Compound	Case	Theory	Remark	Energy relative to Ab Ba stacking [meV per unit cell]	Perpendicular distance between facing atomic planes of neighbouring layers [Å]	ω_shear (rigid layers) [cm^-1]	Interlayer breathing mode of rigid layers [cm^-1]
antiparallel bilayer of boron phosphide in Ab Cb stacking	site letters run upward through the stack, cations lowercase and anions uppercase	optB86b-vdW	not checked against measurements	-49.07	3.585	34.5	73.2